First-principles data

Calculations on the Ge_Al defect in rhombohedral AlInTe3 (R3m) (site fraction 1/7) with rVV10 yield a substitution energy E_sub of 0.39 eV.
With r2SCAN+SOC, we obtain for Pb substituting for Sb (4-fold site) in Ca2Rh4InSb3 (C222) (1 in 9) (remark: doubtful: it includes the strain energy of another functional's geometry) a substitution energy E_sub of 0.95 eV.
With rVV10, we obtain for the Sb_Bi defect in orthorhombic BiCa2AsO6 (Cmc21) (site fraction 1/4) (remark: doubtful: it includes the strain energy of another functional's geometry) a substitution energy E_sub of -0.15 eV.
Calculations on C substituting for Ge (site 2 of 2) in GeS2 (Fdd2) (1 in 12) with MACE-MPA-0 (machine-learned potential) yield a substitution energy E_sub of 2.99 eV.